formula  space group  case  functional  result
Ni$_4$PdCo$_3$  C2/m  +2% (100) biaxial strain  EAM (force field)  energy relative to the unstrained cell 4.256 meV/atom; mean in-plane stress, positive in tension 2.752 GPa
Co$_4$RuNb  F$\bar{4}$3m  -0.75% (111) biaxial strain  DFT-PBEsol  energy relative to the unstrained cell 2.038 meV/atom; mean in-plane stress, positive in tension -3.229 GPa
Ni$_3$VTi$_2$  R$\bar{3}$m  -2% [1$\bar{1}$00] uniaxial strain  MEAM (force field)  energy relative to the unstrained cell 3.865 meV/atom; uniaxial stress, positive in tension -4.503 GPa
AgHF2  P63/mmc  +2.4% biaxial strain in the (0001) plane  DFT-PBEsol  energy relative to the unstrained cell 0.675 meV/atom; mean in-plane stress, positive in tension 0.568 GPa
Al$_3$CuNiPdZr$_3$  P$\bar{6}$  +0.75% (11$\bar{2}$0) biaxial strain  MACE-MPA-0 (machine-learned potential)  energy relative to the unstrained cell 0.960 meV/atom; mean in-plane stress, positive in tension 1.202 GPa
Sn2PtS3Se3  P3m1  +1.6% biaxial strain in the (0001) plane  r2SCAN+D3(BJ)  energy relative to the unstrained cell 5.693 meV/atom; mean in-plane stress, positive in tension 2.461 GPa
W$_3$S$_2$Se$_2$Te$_2$  P3m1  -2% (0001) biaxial strain  vdW-DF-cx  energy relative to the unstrained cell 13.01 meV/atom; mean in-plane stress, positive in tension -5.126 GPa
In$_2$O$_3$  C2/m  +1.5% (001) biaxial strain  MACE-MPA-0 (machine-learned potential)  energy relative to the unstrained cell 2.653 meV/atom; mean in-plane stress, positive in tension 1.080 GPa
cubic perovskite NbBaO$_3$  Pm$\bar{3}$m  (110) biaxial strain, ε$_∥$ = +2%, ε$_⊥$ = 0  PET-OMAD-S (machine-learned potential)  energy relative to the unstrained cell 13.34 meV/atom; mean in-plane stress, positive in tension 7.510 GPa
CdPb$_3$S$_2$Se$_2$  R3m  (11$\bar{2}$0) biaxial strain, ε$_∥$ = -2.25%, ε$_⊥$ = 0  PET-OMAD-S (machine-learned potential)  energy relative to the unstrained cell 10.56 meV/atom; mean in-plane stress, positive in tension -3.137 GPa
ordered SnSe$_{0.5}$Te$_{0.5}$  -  two-dimensional structure, -1.2% equibiaxial in-plane strain  PET-OMat-S (machine-learned potential)  energy relative to the unstrained cell 2.459 meV/atom; mean in-plane stress, positive in tension -1.350 N/m
nevskite (BiSe)  P-3m1  +3% shear strain between [11-20] and [0001]  rVV10  energy relative to the unstrained cell 2.121 meV/atom; shear stress 0.726 GPa